DFT results

compound	space group	system	method	result
chalcopyrite ZnSnP2	-	-	r2SCAN+rVV10	total magnetic moment per atom 0.0 Bohr magnetons per atom
Cl4 Cu1 Li1 Mn1	Imma	-	r2SCAN+U+rVV10	density ρ 3.24 g/cm^3; energy relative to competing phases 10 meV per atom
C1 In32 P31(110) surface	P-43m	-	r2SCAN+rVV10	surface energy 0.9 J/m²
MgZnSnO4	Imma	-	DFT-r2SCAN	density ρ 5.64 g/cm^3; energy relative to competing phases -8 meV per atom; atomisation energy per atom 4.68 eV per atom
Ca2 Hg1	Pnma	-	DFT-HSE06	calculated band gap 0.0 eV
Hf15 La1 N8	Imm2	-	DFT-r2SCAN	density ρ 12.78 g/cm^3; energy relative to competing phases 110 meV per atom; atomisation energy per atom 6.98 eV per atom; DOS(EF) 0.44 per eV per atom
Ag5 O4 Si1	Pnnm	-	DFT-HSE06	calculated band gap 1.6 eV
Hf1 Nb1 O4	I41md	-	DFT-r2SCAN	bulk modulus K 231 GPa
inverse perovskite Sr3GeO	Pnma	-	DFT-HSE06	total magnetic moment per atom 0.0 Bohr magnetons per atom
Ca2LuNbO6	P21/c	(10-1) surface	DFT-r2SCAN	surface energy 1.2 J/m²
Cd2 Hf4 O1(100) surface	C2/m	-	DFT-r2SCAN	surface energy 1.3 J/m²
Ba2PtSb2	C2/m	-	r2SCAN+rVV10	shear modulus G 23 GPa; Young modulus 59 GPa